At the r2SCAN level, ZrRh6Al (space group P4/mmm) (-2% biaxial strain in the (001) plane) shows a lattice constant a of 5.380 Å, a lattice constant c of 3.941 Å, a density of 10.71 g/cm³, a mean distance to the nearest neighbour of 2.647 Å, a shortest distance from Rh to its first shell of neighbours of 2.605 Å and a longest distance from Rh to its first shell of neighbours of 2.781 Å.
According to PBEsol, Cu2MnTiS4 (space group Fmm2) has a volume of 18.4 Å³ per atom.
At the MACE-MPA-0 (machine-learned potential) level, PbGeS2O8 (space group R-3m) shows an elastic constant C11 of 71.45 GPa, an elastic constant C12 of 29.02 GPa, an elastic constant C13 of 56.18 GPa, an elastic constant C33 of 132.5 GPa and an elastic constant C44 of -23.97 GPa.
According to r2SCAN+rVV10+SOC, W3Ru4Ti (space group I4/mmm) (on the lattice of Nb3Ru4Ti) has a density of states within about 0.2 eV of the Fermi level of 0.716 states/eV per atom.